Computed values

With PBEsol on HSE06 geometries, we obtain for Si on Ga's site next to a vacancy of Zn in InGaZnO4 [P2/m] (Ga and Zn ordered in rows, charge 0, spin 1/2, about C1 symmetry, nucleus: Zn with 4 O at 1.97 to 1.99 Å, 1.99 Å from the atom with the most spin) (remark: this charge is never the stable one; the isotropic part lacks core polarization) an isotropic part of the zinc-67 hyperfine coupling of -14.8 MHz and an axial component (A∥ − A_iso)/2 of the ⁶⁷Zn hyperfine tensor of -1.63 MHz.

Calculations on cyclopentadiene dehydrogenation (C5H6* → C5H5* + H*) on Al/Ni-terminated NiAl(110) with harmonic transition-state theory on RPBE//rev-vdW-DF2 yield a lg(k_rev/s⁻¹) at 300 °C, site-normalised, unit coverages of 9.3 and a base-10 logarithm of the reactive sticking coefficient at 300 °C of -11.1.

Calculations on gaseous TaF4(OSiMe3)⁺ (doublet, rearranged, cation of: tetrafluoro(trimethylsiloxo)tantalum) with ωB97X-D3(BJ) yield a ZPE correction of 3.358 eV.

With HSE06-D3(BJ)//r2SCAN+rVV10 with a CCSD(T) cluster correction, we obtain for the etch step (*O)3Si(CH3) + HF(g) + NH3(g) → (*O)3SiF + CH4(g) + NH3(g) (HF replacing CH3, with NH3 as the proton's relay) on amorphous SiO2 with a surface Si-CH3 density of 4.1 nm⁻² (at the Si that starts bonded to O at 1.62, O at 1.64, O at 1.67 and C at 1.85 Å, whose 1.85 Å bond breaks, 1.45 nm² cell) (remark: r2SCAN+rVV10 missed its lab check on barriers; a lower path may exist; may include the release of crowding strain; one patch of a glass that a learned potential made; one site of one small amorphous model) an intrinsic activation barrier (referenced to the adsorbed reactants) of 2.40 eV, a ΔE‡ measured from the separated reactants of 1.45 eV and a reverse barrier from the adsorbed products of 3.56 eV.

Calculations on the gas-phase dissociation SiCl2(OMe2)⁺ → SiCl2 + Me2O⁺ with ωB97M-V//ωB97X-D3(BJ) (remark: not checked against measurements) yield a dissociation energy (T = 0 K) of 2.62 eV.

Calculations on YNiSn [Pnma] (r2SCAN structure, axes b < a < c) with r2SCAN + Boltzmann transport with a constant mean free path (remark: this method missed its lab check; so anisotropic that a polycrystal's value can lie far from the mean) yield a 295 K Hall concentration (unsigned, from the mean Hall coefficient) of 2.43 ×10²² cm⁻³ and a μH(295 K) per nm of mean free path of 1.46 cm²/Vs.

With rev-vdW-DF2//r2SCAN+rVV10, we obtain for the etch step *WOCl2 + *Cl → WOCl3(g) (the W is an adatom, and takes Cl from the terrace) on W(110) with 5.3 Cl/nm² on the terrace (1.13 nm² cell) (remark: not checked against measurements; the open-shell product is less sure) a ΔE_rxn including desorption of the products of 4.67 eV, a desorption energy (E_des) of the gas-phase product of 4.35 eV and an energy cost of releasing the gaseous product from its lowest adsorbed form found of 4.68 eV.

Calculations on Bi on the C site in zinc-blende silicon carbide (charge +1, no free-carrier scattering) with PBEsol (partly with r2SCAN force constants) + T-matrix and Boltzmann transport (remark: the same calculation in r2SCAN missed its lab check on dopants that give free carriers; the defect's scattering is probably a little low; rough, as it's largely extrapolated to long waves) yield a phonon thermal conductivity at 300 K and a defect density of 1 × 10²¹ cm⁻³ of 34.9 W/(m·K).